First-principles data

Formula; Symmetry; Case; Functional; Result
C12H8Cl2FeN4; P21/c; (001) surface, ending in half a plane of H over half a plane of H, C, CH, C, Cl, N, H, N, C, C, FeC2, C, C, N, H, N, Cl, C, CH, C, 2 H, 2 H and C; r2SCAN+rVV10; outward shift δz of outer H atoms with respect to mid-slab -0.04 Å
AlGaN (Al fraction 0.367); P63mc; random-alloy phase; HSE06; calculated band gap Eg 4.00 eV